{"compound": "GeBiSbTe4", "space_group": "C2/m", "system": "sheet, 1 layer", "method": "r2SCAN+rVV10", "calculated smallest direct gap [eV]": 1.055, "measured": "bulk GeBiSbTe4 (trigonal, R-3m): band gap 0.2 eV"}
{"compound": "H2MnO2", "space_group": "C2/m", "system": "neutral hydrogen self-interstitial (H_i), 30-atom cell", "method": "HSEsol", "calculated widest gap near the Fermi level [eV]": 2.363, "calculated gap between filled and empty levels [eV]": 0.000}
{"compound": "CdSbSe3", "system": "nanosheet", "method": "DFT (LDA)", "calculated widest gap near the Fermi level [eV]": 0.784, "calculated gap between filled and empty levels [eV]": 0.784}
{"compound": "tantalum vanadium carbide (Ta2VC3)", "space_group": "P-3m1", "system": "(10-10) face, 10.8 Å film", "method": "DFT-PBE", "surface energy [J/m2]": 3.2}
{"compound": "Si3Ge2Sn", "space_group": "Imm2", "method": "PET-MAD-S 1.6 (machine-learned potential)", "shear modulus (Hill average) [GPa]": 40.64, "Young's modulus (Hill average) [GPa]": 102.1, "Poisson's ratio (Hill average)": 0.257, "Vickers hardness (empirical estimate) [GPa]": 6.136, "longitudinal speed of sound in a polycrystal [km/s]": 5.474, "transverse speed of sound in a polycrystal [km/s]": 3.132}
{"compound": "ordered Hf0.5Ti0.5Si2", "space_group": "F222", "method": "RPBE", "calculated band gap [eV]": 0.0}
{"compound": "aluminum antimonide (AlSb)", "space_group": "P3m1", "system": "under +2.25% of biaxial strain in the (0001) plane", "method": "DFT (LDA)", "lattice constant a [Å]": 4.418, "lattice constant c [Å]": 7.041}
{"compound": "zinc-blende CSi", "system": "(110) face, 9.3 Å film, hydrogen-capped", "method": "DFT-PBE", "surface energy relative to the bulk and H2 molecules [J/m²]": -0.113}
{"compound": "GeN4Si2", "space_group": "P21/m", "system": "(010) face, 4.4 Å film", "method": "DFT-PBE", "electron affinity [eV]": 5.3}
{"compound": "Co-Ni-Cu compound Co2Ni2Cu", "system": "film, in (001) orientation,, about 12 Å thick (on the ordered crystal's own axes), with Pt for the outermost Co", "method": "DFT-PBEsol", "density of states within about 0.2 eV of the Fermi level [states/eV per atom]": 1.339, "spin polarisation near the Fermi level [%]": -52.00, "largest spin moment on one atom [μB]": 1.693}
{"compound": "cesium cobalt fluoride (Cs3CoF6)", "space_group": "Fm-3m", "system": "(110) face, 10.2 Å film", "method": "DFT-PBE", "remark": "not the ground state; doubtful: the cell may not be fully relaxed", "distance between the film's outermost nuclei [Å]": 9.037}
{"compound": "hafnium tantalum tungsten carbide (HfTa3WC5)", "space_group": "Cm", "system": "neutral carbon vacancy defect (VC) (site 4 of 5), 30-atom cell, from the pure elements", "method": "DFT-PBE", "defect formation energy [eV]": -0.5}